DFT results

Q: What does r2SCAN meta-GGA give for Y6AgZn5 (Cmmm)?
A: The bulk modulus K is 66 GPa.